First-principles data

Formula; Symmetry; System; Theory; Remark; Result
the gas-phase protolysis Pt(CH3)2(CO)2 + N2H4 → Pt(NH2NH)(CH3)(CO)2 + CH4; -; -; ωB97X-D3(BJ); -; "ΔS of reaction at 1 bar and 298 K -27.2 J/(mol K); ΔZPVE from reactants to products -4.3 kJ/mol"
bilayer WGe₂N₄ in the parallel AbBcBbA BcCaCcB configuration; -; stacking notation starts at the bottom, capitals mark anions; r2SCAN+rVV10; -; "van der Waals gap (distance between facing atomic planes) 2.846 Å; wavenumber of the rigid-layer shear mode 15.9 cm-1; interlayer breathing frequency ω_LB in the rigid-layer model 26.2 cm-1"
B1 lead(II) sulfide; -; H at an interstitial site (Hᵢ), using elemental reference phases for the atomic chemical potentials; hybrid DFT (HSE06); not checked against measurements; "midgap formation energy 0.86 eV; thermodynamically stable charge state at E_F = E_VBM + E_g/2 1 e; E_form at the VBM (q = +1) 0.45 eV; E_form at the VBM (q = -1) 1.91 eV"
4H-silicon carbide; P6₃mc, no. 186; P-Ge pair (PSi–GeSi), polytype 4H, total charge Q = +1, local symmetry Cs; DFT (r2SCAN); -; "mean P–C distance (defect P to 4 C neighbours) 1.817 Å; total spin magnetic moment 0 Bohr magnetons"
low-density a-InGaZnO₄ model with ρ = 5.24 g·cm⁻³; -; "O atom (bonded to 2 In and 1 Ga; 3.09 Å from the defect) at an O vacancy holding two H (charge 0; as two H on metals; the missing O was bonded to 1 In, 1 Ga and 1 Zn; nearest metals Ga at 1.7 Å, Zn at 2.0 Å, In at 2.6 Å, Zn at 3.0 Å and In at 3.6 Å)"; DFT (r2SCAN); "such values missed their lab check; a learned potential made the glass; includes a lasting rearrangement of the glass"; "¹⁷O quadrupolar coupling constant C_Q 5.34 MHz; quadrupole asymmetry parameter η 0.39"
Al(N(CH3)2)I adsorbed on Al-terminated D023-ZrAl3(110); -; -; rev-vdW-DF2; -; "net atoms-in-molecules (AIM) charge of the adsorbate -0.67 e; Δφ on adsorption at 1.47 nm² per adsorbate -0.10 eV; maximum harmonic vibrational wavenumber of the adsorbate 2980 cm-1"
Ti diffusion along the Σ13 (31-40)[0001] symmetric tilt grain boundary in hcp Ru; -; -; DFT (r2SCAN); this method missed its lab check; segregation energy referenced to the solute's lowest-energy site in bulk Ru (negative values favor segregation) -0.81 eV
amorphous indium-gallium oxide (2:1 In:Ga); -; "O atom (bonded to 3 In; 3.24 Å from the defect) at an O vacancy holding two H (charge 0; as two H on metals; the missing O was bonded to 1 In and 2 Ga; nearest metals Ga at 2.0 Å, Ga at 2.1 Å, In at 2.4 Å, In at 2.9 Å and Ga at 3.6 Å)"; LAK on r2SCAN geometries; "such values missed their lab check; a learned potential made the glass"; ¹⁷O quadrupolar coupling constant C_Q 3.72 MHz